We ran r²SCAN on HSE06 geometries on a defect pair of an Y substitutional on Hf and a Sn substitutional on Hf in baddeleyite-type HfO2 (charge +1, spin 1, about C1 symmetry, nucleus: O with 3 Hf at 2.05 to 2.21 Å, 2.59 Å from the atom with the most spin) (remark: in a test radical the isotropic part was over 25% off the all-electron value) and found that its ¹⁷O isotropic hyperfine coupling constant is -10.8 MHz and its ¹⁷O dipolar hyperfine coupling T (A∥ = a_iso + 2T) is -9.76 MHz. We ran PBEsol on HSE06 geometries on a defect pair of a Zn substitutional on Al and a Ca substitutional on Al in α-Al2O3 (space group R-3c) (charge -1, spin 1/2, about C1 symmetry, nucleus: O with 3 Al at 1.85 to 1.97 Å, with the most spin) and found that its ¹⁷O isotropic hyperfine coupling constant is -41.5 MHz, its ¹⁷O dipolar hyperfine coupling T (A∥ = a_iso + 2T) is -65.0 MHz, its nuclear quadrupole coupling constant of ¹⁷O is -5.53 MHz and its Voronoi spin population of the atom is 0.405 electrons. When a defect pair of an O self-interstitial and a Si substitutional on La in A-type La2O3 (charge 0, spin 1/2, about C1 symmetry, nucleus: O with 1 O at 2.20 Å and 5 La at 2.49 to 2.84 Å, with the most spin) is calculated with HSE (remark: this charge is never the stable one), the ¹⁷O isotropic hyperfine coupling constant is -86.4 MHz, the ¹⁷O dipolar hyperfine coupling T (A∥ = a_iso + 2T) is -85.5 MHz, the nuclear quadrupole coupling constant of ¹⁷O is -8.98 MHz, the quadrupolar asymmetry parameter η_Q is 0.07, the Voronoi spin population of the atom is 0.555 electrons and the PAW-sphere s spin population of the atom is 0.014 electrons. When a defect pair of an O-site vacancy and a Ge substitutional on Zr in monoclinic ZrO2 (space group P2_1/c) (charge -1, spin 1/2, on the O site with 3 Zr at a mean 2.09 Å, about C1 symmetry, nucleus: O with 3 Zr at 2.08 to 2.16 Å, 2.97 Å from the atom with the most spin) is calculated with PBEsol on HSE06 geometries, the ¹⁷O isotropic hyperfine coupling constant is -7.05 MHz, the ¹⁷O dipolar hyperfine coupling T (A∥ = a_iso + 2T) is -1.03 MHz, the nuclear quadrupole coupling constant of ¹⁷O is 1.71 MHz and the Voronoi spin population of the atom is 0.016 electrons. We ran r²SCAN on HSE06 geometries on a defect pair of an O-site vacancy and a F substitutional on O in alpha-quartz GeO2 (charge 0, spin 1/2, about C1 symmetry, nucleus: O with 2 Ge at 1.74 to 1.78 Å, 4.13 Å from the atom with the most spin) (remark: this charge is never the stable one; in a test radical the isotropic part was over 25% off the all-electron value) and found that its ¹⁷O isotropic hyperfine coupling constant is -59.7 MHz and its ¹⁷O dipolar hyperfine coupling T (A∥ = a_iso + 2T) is -12.4 MHz. When a defect pair of a Ta substitutional on Hf and an Al substitutional on Zr in ZrHfO4 (space group Pc) (polar orthorhombic phase, Hf and Zr in alternate (001) planes, charge +1, spin 1/2, about C1 symmetry, nucleus: O with 1 Al at 1.96 Å, 1 Hf at 2.32 Å and 1 Zr at 2.48 Å, with the most spin) is calculated with PBEsol on HSE06 geometries (remark: a lower, rearranged state exists), the ¹⁷O isotropic hyperfine coupling constant is -27.5 MHz, the ¹⁷O dipolar hyperfine coupling T (A∥ = a_iso + 2T) is -92.7 MHz, the nuclear quadrupole coupling constant of ¹⁷O is -9.10 MHz and the Voronoi spin population of the atom is 0.621 electrons. We ran DD-PBE0 on HSE06 geometries on Ca on Ga's site next to Li on Ga's site in beta-Ga2O3 (space group C2/m) (charge 0, spin 1/2, on the Ga site with 4 O at a mean 1.84 Å and the Ga site with 6 O at a mean 2.00 Å, about C1 symmetry, nucleus: O with 3 Ga at 1.84 to 1.94 Å, 2.57 Å from the atom with the most spin) and found that its ¹⁷O isotropic hyperfine coupling constant is -3.44 MHz, its ¹⁷O dipolar hyperfine coupling T (A∥ = a_iso + 2T) is -2.36 MHz, its nuclear quadrupole coupling constant of ¹⁷O is 7.03 MHz and its Voronoi spin population of the atom is 0.011 electrons. We ran PBEsol on HSE06 geometries on a vanadium substitutional on Mg in rock-salt MgO (charge +2, spin 1/2, about D4h symmetry, nucleus: O with 1 V at 1.90 Å and 5 Mg at 2.16 to 2.37 Å, 1.9 Å from the atom with the most spin, mean of 2 alike) and found that its ¹⁷O isotropic hyperfine coupling constant is 1.57 MHz, its ¹⁷O dipolar hyperfine coupling T (A∥ = a_iso + 2T) is -0.74 MHz, its nuclear quadrupole coupling constant of ¹⁷O is -0.77 MHz and its Voronoi spin population of the atom is -0.021 electrons. We ran r²SCAN on HSE06 geometries on a defect pair of a F substitutional on O and an Al substitutional on Si in hafnon (HfSiO4) (charge -1, spin 1/2, about Cs symmetry, nucleus: O with 1 Si at 1.63 Å and 2 Hf at 2.11 to 2.25 Å, 4.35 Å from the atom with the most spin, mean of 2 alike) (remark: this charge is never the stable one; in a test radical the isotropic part was over 25% off the all-electron value) and found that its ¹⁷O isotropic hyperfine coupling constant is -3.27 MHz and its ¹⁷O dipolar hyperfine coupling T (A∥ = a_iso + 2T) is -0.11 MHz. We ran r²SCAN on HSE06 geometries on a defect pair of a N substitutional on O and a Ge substitutional on Y in cubic Y2O3 (space group Ia-3) (charge -1, spin 1/2, on the Y site with 6 O at a mean 2.28 Å, about C1 symmetry, nucleus: O with 3 Y at 2.13 to 2.22 Å, 2.98 Å from the atom with the most spin) (remark: this charge is never the stable one; in a test radical the isotropic part was over 25% off the all-electron value) and found that its ¹⁷O isotropic hyperfine coupling constant is -37.4 MHz and its ¹⁷O dipolar hyperfine coupling T (A∥ = a_iso + 2T) is -7.78 MHz. When a P substitutional on O in bixbyite In2O3 (charge +2, spin 1/2, about C1 symmetry, nucleus: O with 1 P at 1.61 Å and 2 In at 2.25 to 2.26 Å, 1.61 Å from the atom with the most spin) is calculated with PBEsol on HSE06 geometries (remark: this charge is never the stable one), the ¹⁷O isotropic hyperfine coupling constant is -5.66 MHz, the ¹⁷O dipolar hyperfine coupling T (A∥ = a_iso + 2T) is -17.3 MHz, the nuclear quadrupole coupling constant of ¹⁷O is 5.86 MHz and the Voronoi spin population of the atom is 0.103 electrons. We ran HSE on Cu on Zn's site next to Ga on Zn's site in wurtzite ZnO (space group P63mc) (charge +1, spin 1/2, about C1 symmetry, nucleus: O with 4 Zn at 1.97 to 1.98 Å, 4.97 Å from the atom with the most spin) and found that its ¹⁷O isotropic hyperfine coupling constant is -1.27 MHz, its ¹⁷O dipolar hyperfine coupling T (A∥ = a_iso + 2T) is -0.57 MHz, its nuclear quadrupole coupling constant of ¹⁷O is -0.44 MHz, its quadrupolar asymmetry parameter η_Q is 0.47, its Voronoi spin population of the atom is 0.003 electrons and its PAW-sphere p spin population of the atom is 0.002 electrons. When a Tc substitutional on Si in α-quartz SiO2 (space group P3_221) (charge 0, spin 1/2, about C2 symmetry, nucleus: O with 1 Si at 1.62 Å and 1 Tc at 1.86 Å, 1.86 Å from the atom with the most spin, mean of 2 alike) is calculated with HSE (remark: the ground state is unsure), the ¹⁷O isotropic hyperfine coupling constant is -4.75 MHz, the ¹⁷O dipolar hyperfine coupling T (A∥ = a_iso + 2T) is -10.7 MHz, the nuclear quadrupole coupling constant of ¹⁷O is -5.08 MHz, the quadrupolar asymmetry parameter η_Q is 0.45, the Voronoi spin population of the atom is 0.054 electrons and the PAW-sphere s spin population of the atom is 0.001 electrons. We ran HSE on a Zn substitutional on Ti in tetragonal TiSrO3 (space group I4/mcm) (charge -1, spin 1/2, about C1 symmetry, nucleus: O with 1 Ti at 1.83 Å, 1 Zn at 2.06 Å and 3 Sr at 2.60 to 2.81 Å, 3.04 Å from the atom with the most spin) (remark: this charge is never the stable one; some of the distortion may be the host's own) and found that its ¹⁷O isotropic hyperfine coupling constant is -5.46 MHz, its ¹⁷O dipolar hyperfine coupling T (A∥ = a_iso + 2T) is -3.27 MHz, its nuclear quadrupole coupling constant of ¹⁷O is -1.20 MHz, its quadrupolar asymmetry parameter η_Q is 0.31, its Voronoi spin population of the atom is 0.018 electrons and its PAW-sphere s spin population of the atom is 0.001 electrons. When a Ru substitutional on Ti in rutile (TiO2) (charge 0, spin 1, about D2h symmetry, nucleus: O with 1 Ru at 1.95 Å and 2 Ti at 1.99 Å, 1.95 Å from the atom with the most spin, mean of 2 alike) is calculated with HSE, the ¹⁷O isotropic hyperfine coupling constant is -0.95 MHz, the ¹⁷O dipolar hyperfine coupling T (A∥ = a_iso + 2T) is 4.42 MHz, the nuclear quadrupole coupling constant of ¹⁷O is -3.61 MHz, the quadrupolar asymmetry parameter η_Q is 0.57, the Voronoi spin population of the atom is 0.106 electrons and the PAW-sphere s spin population of the atom is 0.001 electrons. When a defect pair of a F substitutional on O and a F substitutional on O in zircon (ZrSiO4) (charge +1, spin 1/2, about C2 symmetry, nucleus: O with 1 Si at 1.64 Å and 2 Zr at 2.14 to 2.33 Å, 2.33 Å from the atom with the most spin, mean of 2 alike) is calculated with DD-PBE0 on HSE06 geometries (remark: this charge is never the stable one), the ¹⁷O isotropic hyperfine coupling constant is 0.84 MHz, the ¹⁷O dipolar hyperfine coupling T (A∥ = a_iso + 2T) is -1.03 MHz, the nuclear quadrupole coupling constant of ¹⁷O is -3.12 MHz and the Voronoi spin population of the atom is 0.014 electrons.